{"compound": "GaAl5N5Sb", "space_group": "P3m1", "method": "DFT-PBEsol", "formation energy [eV/atom]": -1.01}
{"compound": "ordered Mg0.8Cd0.2O", "space_group": "C2/m, monoclinic", "method": "DFT-HSE06", "remark": "doubtful: it includes the strain energy of another functional's geometry", "formation energy [eV/atom]": -2.43}